DFT results

With r²SCAN, we obtain for a Co dopant on a Pt site (next to 5 Al and 7 Pt) in Pt<sub>5</sub>Al<sub>3</sub> (Pbam) (1 in 20) a cell length a of 5.391 Å, a b of 10.74 Å, a cell parameter along the c axis of 3.967 Å, a mean distance between the dopant and its 12 nearest neighbours of 2.691 Å and a lattice volume change on a per-atom basis of -1.222 %.
Calculations on Ca<sub>5</sub>Au<sub>4</sub>In (P4/mmm) with r²SCAN yield a cell length a of 3.613 Å and a cell parameter along the c axis of 18.70 Å.
With r²SCAN, we obtain for BaLaBi (I4/mmm) a cell length a of 5.065 Å, a cell parameter along the c axis of 18.83 Å, a crystallographic density D<sub>x</sub> of 6.672 g/cc, a mean nearest-neighbour distance of 3.555 Å and a shortest nearest-neighbor distance of 3.489 Å.
With r²SCAN, we obtain for an Au dopant on an Ir site in HfIrCu<sub>4</sub> (F-43m) (1 in 4) a cell length a of 6.816 Å, a mean distance between the dopant and its 16 nearest neighbours of 2.879 Å and a lattice volume change on a per-atom basis of 1.064 %.
With r2SCAN+D3(BJ), we obtain for Hf<sub>3</sub>NbS<sub>8</sub> (P-3m1) a cell length a of 3.569 Å and a cell parameter along the c axis of 23.48 Å.
With r²SCAN, we obtain for a Ge dopant on an In site in AgIn<sub>2</sub>SbTe<sub>2</sub> (Cm) (1 in 12) a cell length a of 7.957 Å, a b of 13.74 Å, a cell parameter along the c axis of 7.623 Å, a mean distance between the dopant and its 4 nearest neighbours of 2.806 Å and a lattice volume change on a per-atom basis of -0.605 %.
Calculations on a S dopant on a F site (3-fold site) in LiSr<sub>3</sub>Be<sub>3</sub>B<sub>3</sub>O<sub>9</sub>F<sub>4</sub> (R3m) (1 in 8) with r²SCAN yield a cell length a of 10.43 Å, a cell parameter along the c axis of 8.559 Å, a mean distance between the dopant and its 3 nearest neighbours of 2.148 Å and a lattice volume change on a per-atom basis of 2.336 %.
Calculations on S substituting for Se (site 1 of 2) in Hg7Se2Te5 (Cm) (1 in 6) with r²SCAN yield a cell length a of 7.905 Å, a b of 4.562 Å, a cell parameter along the c axis of 26.21 Å, a mean distance between the dopant and its 4 nearest neighbours of 2.637 Å and a lattice volume change on a per-atom basis of -0.541 %.
With r2SCAN+D3(BJ), we obtain for a Pb dopant on a Bi site in BiSbTe<sub>3</sub> (R3m) (14.3% Pb) a cell length a of 4.331 Å, a cell parameter along the c axis of 31.24 Å, a mean distance between the dopant and its 6 nearest neighbours of 3.211 Å and a lattice volume change on a per-atom basis of 0.006 %.
Calculations on a Hg dopant on a Zn site in Cd<sub>3</sub>ZnSe<sub>4</sub> (Pmm2) (1 in 4) with r²SCAN yield a cell length a of 4.266 Å, a b of 8.556 Å, a cell parameter along the c axis of 6.054 Å, a mean distance between the dopant and its 4 nearest neighbours of 2.678 Å and a lattice volume change on a per-atom basis of 1.625 %.
Calculations on Sr substituting for La (6-fold site) in La3Al2 (P4/mbm) (1 in 18) with r²SCAN yield a cell length a of 8.137 Å, a cell parameter along the c axis of 4.797 Å, a mean distance between the dopant and its 6 nearest neighbours of 3.455 Å and a lattice volume change on a per-atom basis of 0.604 %.
Calculations on Zr<sub>7</sub>C<sub>2</sub>N<sub>5</sub> (P-1) with r²SCAN yield a cell length a of 3.267 Å, a b of 5.665 Å and a cell parameter along the c axis of 9.810 Å.